ThRu4P12 (space group Im-3), neutral P vacancy, 34-atom cell
functional: r²SCAN
computed occupied-unoccupied gap: 0.000 eV

Rh3Co (space group P63/mmc, #194)
functional: GGA-PBEsol
remark: doubtful: two programs disagree under PBEsol
density of electronic states g(E) within roughly 0.4 eV on either side of the Fermi level: 1.335 states/eV per atom

Hf4NbC2N3 (space group I4mm), (110) surface, 4.5 Å film
functional: HSE
remark: doubtful
work function Φ: 3.00 eV

YSbS3(010) (space group P21/m, #11), slab thickness = 12.2 Å
functional: BLYP
ionization potential (IP): 4.61 eV

LiLa2FeO6 (space group R-3, #148)
functional: HSE
remark: not the ground state
computed widest gap in the density of states around EF: 2.416 eV
computed occupied-unoccupied gap: 2.416 eV
maximum local spin moment: 2.794 μ_B

GeSiC (space group Cm), neutral C vacancy (site 1 of 2), 36-atom cell
functional: r²SCAN
density of electronic states g(E) within roughly 0.4 eV on either side of the Fermi level: 0.119 states/eV per atom

ordered HfTa0.5Nb0.5Ge(001) (space group Immm, #71), slab thickness = 22.0 Å
functional: GGA-PBEsol
work function Φ: 3.29 eV

Sc3Zn9Al2 (space group C2/m, #12), Lu_Sc center (12-fold site), 1 out of 6
functional: r²SCAN
energy of substitution: -0.12 eV

SrMoF6 (space group Fm-3m, #225), Vac_Sr^{0} center, 32-atom host supercell
functional: r2SCAN+rVV10
remark: doubtful: the average over energy may be far from the value at the Fermi level itself, and can even change the other way
density of electronic states g(E) within roughly 0.4 eV on either side of the Fermi level: 0.393 states/eV per atom

TiMo2S3Se3 (space group Cm), P substituting for S (next to 1 Mo and 2 Ti), 1 in 9
functional: r2SCAN+D3(BJ)
remark: doubtful: a missing or small moment may come from starting with too little spin, or none
computed occupied-unoccupied gap: 0.000 eV

IrRh3Cu3(0001) (space group P63/m, #176), slab thickness = 4.3 Å
functional: r²SCAN
computed energy gap: 0.00 eV

Cd2ZnSeTe2 (space group I-4m2, #119)
functional: PET-MAD-S 1.6 (machine-learned potential)
Voigt–Reuss–Hill shear modulus: 18.44 GPa
Young's modulus (Voigt–Reuss–Hill average): 48.49 GPa
elastic tensor component C11: 71.53 GPa
elastic tensor component C12: 21.88 GPa
elastic tensor component C13: 36.42 GPa
elastic tensor component C33: 60.86 GPa

SrSb2 (space group P21/m), (010) surface, 13.0 Å film
functional: r²SCAN
work function Φ: 3.63 eV

NaPoSe2 (space group I41/amd)
functional: AM05
remark: doubtful: it includes the strain energy of another functional's geometry
heat of formation: -0.55 eV/atom

BeCd2ZnS4 (space group R3m), (11-20) surface, 5.8 Å film
functional: vdW-DF2
EA: 4.43 eV

MgNb2Ir3(110) (space group P4/mmm, #123), slab thickness = 6.2 Å
functional: r2SCAN+SOC
remark: doubtful: it includes the strain energy of another functional's geometry
surface formation energy: 2.30 J m-2

CuI (copper iodide) (space group P-3m1, #164), isolated sheet, thickness 1 layer
functional: SCAN
EA: 2.50 eV
expt.: CuI (F-43m): electron affinity 3 eV

Au2In2SnBi(11-20) (space group R3m, #160), slab thickness = 6.9 Å
functional: r²SCAN
remark: doubtful
density of electronic states g(E) within roughly 0.2 eV on either side of the Fermi level: 0.478 states/eV per atom

KNa2Sb (space group Fm-3m, #225)
functional: r²SCAN
computed minimum direct band gap: 1.437 eV
expt.: band gap 1.0 eV (cubic, p-type photocathode)

Sc4GaN3 (space group P63/mmc, #194)
functional: r2SCAN+SOC
density of electronic states g(E) within roughly 0.4 eV on either side of the Fermi level: 0.214 states/eV per atom

TiSn4S5Se5 (space group Cm), sheet, 1 layer
functional: rVV10
remark: doubtful: the gap is so narrow that the bands may be crossed or inverted
computed minimum direct band gap: 0.499 eV

BaBePH (space group P3m1, #156)
functional: DD-RSH-CAM
computed energy gap: 2.15 eV

ordered In0.625Ga0.125Al0.25As (space group Amm2, #38)
functional: r²SCAN
average volume per atom: 26.2 Å^3/atom

hexagonal vanadium diboride, N_i^{0} center, in the boron-rich limit, using a cell of 24 atoms
functional: DFT-LDA
remark: doubtful: it includes the strain energy of another functional's geometry
ΔEf: 3.80 eV

Sc4PtAu2Zn(11-20) (space group R-3m, #166), slab thickness = 11.7 Å
functional: r2SCAN+SOC
computed energy gap: 0.00 eV

Ta2AuAl(110) (space group P4/mmm, #123), slab thickness = 6.0 Å
functional: BEEF-vdW
surface formation energy: 2.22 J m-2

HfFe4Al (space group F-43m, #216), Vac_Hf^{0} center, 24-atom host supercell
functional: GGA-PBEsol
average nearest-neighbor outward relaxation at the defect site: -0.045 Å
displacement d_max of the most displaced host atom: 0.215 Å

MoRh8 (space group I4/mmm, #139)
functional: HSE
computed energy gap: 0.00 eV

ScNiAl4 (space group P21/m)
functional: GGA-PBEsol
density of electronic states g(E) within roughly 0.4 eV on either side of the Fermi level: 0.331 states/eV per atom

Y6AuAg5 (space group P2/m, #10)
functional: r2SCAN+rVV10
density of electronic states g(E) within roughly 0.4 eV on either side of the Fermi level: 0.635 states/eV per atom

Au2CuSn3(010) (space group Cmcm, #63), slab thickness = 11.2 Å
functional: SG4
remark: doubtful: it includes the strain energy of another functional's geometry
surface formation energy: 0.78 J m-2

Zr4TaN4(001) (space group I4/m, #87), slab thickness = 4.6 Å
functional: HSE
remark: doubtful: it includes the strain energy of another functional's geometry
surface formation energy: 1.70 J m-2